{"formula": "CH₂OH(a) → CHOH(a) + H(a) on TiN(100)-N/Ti", "xc": "harmonic transition-state theory on optB88-vdW//rev-vdW-DF2", "remark": "the same calculation in rev-vdW-DF2 missed its lab check on barriers", "log10 of the forward rate coefficient in s⁻¹ at 200 °C": -4.9, "log10 of the forward rate coefficient in s⁻¹ at 300 °C": -1.9, "log10 of the forward rate coefficient in s⁻¹ at 400 °C": 0.2, "300 °C reverse rate constant per site at unit coverages, log10(k/s⁻¹)": 8.1}
{"formula": "wurtzite AlN with 4.17% Fe on the cation sublattice", "case": "zero stress, single Al₄₆Fe₂N₄₈ SQS, monodomain state", "xc": "r2SCAN+rVV10", "remark": "this method missed its lab check", "piezoelectric tensor component d33 [pm/V]": 5.1, "piezoelectric tensor component d31 [pm/V]": -2.1, "piezoelectric tensor component d15 [pm/V]": -2.5, "d33,f (clamped film, along c) [pm/V]": 3.90}